DFT (PBE) run on tetragonal CsHF2, potassium-on-cesium substitution (K_Cs), 1-in-8 replacement finished: unit-cell edge length a = 6.197 Å, cell length c = 7.805 Å, average distance from the dopant site to its 8 nearest neighbors = 2.944 Å, relative variation of the volume per atom = -3.252 %
DFT (PBEsol) run on SnGeC2, ultrathin sheet finished: unit-cell edge length a = 3.403 Å, mean NN distance = 1.913 Å, out-of-plane distance between the outermost atoms = 0.000 Å, average distance from Ge to its 3 nearest neighbors = 1.894 Å, average distance from Sn to its 3 nearest neighbors = 2.031 Å